Simulation summary

DFT (PBE) predicts that Fe4Sb3S5 in P1 has an energy of formation of -0.34 eV per atom.

DFT (PBEsol) gives Chevrel Mo3Se4 an energy of formation of -0.55 eV per atom.

r2SCAN meta-GGA predicts that Rb2Ba(O2)2 in Fddd has an energy of formation of -1.51 eV per atom.

r2SCAN meta-GGA predicts that Sc5NiTl2Pb in Cmcm has an energy of formation of -0.46 eV per atom.

DFT (PBE) predicts that delafossite copper scandium oxide in R-3m has an energy of formation of -2.37 eV per atom.

HSE06 hybrid DFT predicts that AgCd3SeI5 in Cm has an energy of formation of -0.67 eV per atom.

r2SCAN+rVV10 gives AlVO3 in R3c an energy of formation of -2.98 eV per atom.

r2SCAN meta-GGA gives BaThAt6 in P1 (no spin) an energy of formation of -1.36 eV per atom.

r2SCAN+rVV10 predicts that ReOCl3 (rhenium oxytrichloride) in C2/m has an energy of formation of -1.15 eV per atom.

r2SCAN meta-GGA gives ordered Cs0.75K0.25Pb in P-4n2 an energy of formation of -0.30 eV per atom.

DFT (PBE) gives ordered Cs0.2Li0.8Cl in Cmcm an energy of formation of -1.88 eV per atom.

r2SCAN meta-GGA gives BiCuCr2O6 in Imm2 an energy of formation of -1.70 eV per atom.

r2SCAN+rVV10 gives Al3SbTe6 in P31m an energy of formation of -0.37 eV per atom.

r2SCAN+U gives Na23Tb3Mn10O36 in P1 an energy of formation of -2.10 eV per atom.

DFT (PBE) gives PuZr2Si2Sb2 in I4/mmm an energy of formation of -0.64 eV per atom.

HSE06+D3 gives ordered Hg0.8Cd0.2O in C2 an energy of formation of -0.44 eV per atom.